| formula | symmetry | case | method | remark | result |
|---|---|---|---|---|---|
| α-cristobalite SiO2(101) with 4.9 single silanols per nm² | - | band of the Hf-O stretch of OH bonded to Hf (mixed with the bend of OH bonded to Hf; the lower in wavenumber of 2 such; 2 modes per cell) at the reacting site before the step Hf-O-H* + HfCl4 → Hf-O-HfCl3* + HCl (earlier: HfCl4 binds at O-H and loses Cl as HCl, then H2O replaces the grafted group's Cl with OH, releasing HCl (three times)), 1.6 nm² cell | rev-vdW-DF2 | such values missed their lab check in r2SCAN+rVV10 | harmonic wavenumber (intensity-weighted mean) 531 cm-1 |
| (111) face of silicon with one OH grafted onto each outermost silicon atom | - | band of the torsion of OH bonded to Si (mixed with the motion of the slab's own bonds; 5 modes per cell) at the reacting site before the step O-H* + HfCl4 → O-HfCl3* + HCl, A_cell = 1.2 nm² | r2SCAN+rVV10 | an idealized termination; less sure, as it couples to atoms that were held | harmonic wavenumber (intensity-weighted mean) 316 cm-1; harmonic wavenumber with D in place of H 252 cm-1 |
| hexagonal gallium nitride | - | defect pair of Cd at the Ga position and a F interstitial defect (Cd_Ga–F_i), charge -1, C1 but nearly Cs symmetry, local vibrational mode: the 4th highest of 8, mostly of atoms other than the defect's F, in a phonon gap | DFT (r2SCAN) | its lab check passed, but had no case like this | harmonic wavenumber 510 cm-1; harmonic wavenumber (¹⁵N in place of ¹⁴N at an N 2.42 Å from the defect's F) 498 cm-1 |
| a-InGaZnO4 surface at a coverage of 6.9 OH/nm² | - | band of the Ga-O stretch of O bonded to Ga, In and Sn (mixed with the Sn-O stretch of O bonded to Ga, In and Sn; one mode per cell) at the reacting site before the step O-SnMe3* + H2O → O-SnMe2(OH)* + CH4 (earlier: SnMe4 binds at O-H and loses Me as CH4), A_cell = 1.2 nm² | rev-vdW-DF2 | such values missed their lab check in r2SCAN+rVV10; one small patch, and a learned potential made the glass | harmonic wavenumber 641 cm-1 |
| NH2/NH-terminated amorphous Si3N4 (4.3 NH2/nm², 4.3 NH/nm²) | - | band of the torsion of NH2 bonded to Si (mixed with the wag of NH2 bonded to Si; one mode per cell) at the reacting site after the step N-H* + HfCl4 → N-HfCl3* + HCl, A_cell = 1.2 nm² | r2SCAN+rVV10 | such values missed their lab check in r2SCAN+rVV10; one small patch, and a learned potential made the glass; the product may have lower forms; less sure, as it couples to atoms that were held | harmonic wavenumber 724 cm-1; harmonic wavenumber with D in place of H 521 cm-1 |
| AlN(10-10) slab with a single H adsorbed on every top-layer N and a single OH on every top-layer Al | - | band of the bend of OH bonded to Al (mixed with the Al-O stretch of OH bonded to Al; one mode per cell) at the reacting site after the step O-H* + Hf(NMe2)4 → O-Hf(NMe2)3* + HNMe2, A_cell = 0.9 nm² | r2SCAN+rVV10 | noisy force constants; the product may have lower forms | harmonic wavenumber 699 cm-1; harmonic wavenumber with D in place of H 560 cm-1 |
| Ru(0001), with a quarter layer of O in hcp hollows (2×2) | - | band of the antisymmetric deformation of CH3 bonded to C (the higher in wavenumber of 2 such; 3 modes per cell) at the reacting site after the step ZnEt2 → ZnEt* + Et*, 1.0 nm² cell | rev-vdW-DF2 | such values missed their lab check in r2SCAN+rVV10; the product may have lower forms | harmonic wavenumber (intensity-weighted mean) 1440 cm-1 |
| bare Al(111) | - | band of the rock of CH3 bonded to Si (the highest in wavenumber of 3 such; 3 modes per cell) at the reacting site before the step SiMe3* → SiMe2* + Me* (earlier: SiMe3(NMe2) dissociates at its bond to NMe2), 1.1 nm² cell | rev-vdW-DF2 | such values missed their lab check in r2SCAN+rVV10 | harmonic wavenumber (intensity-weighted mean) 816 cm-1 |
| monoclinic hafnium oxide | P21/c | defect pair of Ca at the Hf position and S at the O position (CaHf–SO), charge +4, at a 3-fold site of O, C1 symmetry, local vibrational mode: the highest of 3, mainly a stretch of O-S | PBEsol at r2SCAN's lattice | its lab check passed, but had no case like this; the structure may be metastable in r2SCAN | harmonic wavenumber 869 cm-1 |